[DFT-r2SCAN] In3GaAs4 (space group No. 115), +1.5% equibiaxial strain in (110), other strain components zero: lowest optical phonon at the zone centre (negative if imaginary) = 50.55 cm⁻¹
[DFT-PBEsol] Sr2IrGe (space group No. 160): lowest optical phonon at the zone centre (negative if imaginary) = 76.44 cm⁻¹, resistivity from phonons at 300 K (in the basal plane) = 25.16 μΩ cm, resistivity from phonons at 300 K (along c) = 95.63 μΩ cm, electron-phonon coupling constant λ = 0.453, electrons' mean free path at 300 K = 5.688 nm
[DFT-HSE06] CsZn4BiAs2 (space group No. 123): lowest optical phonon at the zone centre (negative if imaginary) = -41.71 cm⁻¹
[PET-OMAD-S (machine-learned potential)] BaMgCuAs2 (space group No. 119): lowest optical phonon at the zone centre (negative if imaginary) = 72.81 cm⁻¹
[MACE-MPA-0 (machine-learned potential)] TiHfC2 (space group R-3m), on the lattice of TiVC2: lowest optical phonon at the zone centre (negative if imaginary) = 258.5 cm⁻¹
[DFT-PBEsol] Co2AuIn (space group No. 123): lowest optical phonon at the zone centre (negative if imaginary) = 71.48 cm⁻¹
[SOGGA11] GaAlBAs3 (space group No. 156): lowest optical phonon at the zone centre (negative if imaginary) = 57.12 cm⁻¹
[DFT-HSE06] Cd3ZnS3Te (space group Pm), +1% biaxial strain in the (010) plane, other dimensions held: lowest optical phonon at the zone centre (negative if imaginary) = 46.14 cm⁻¹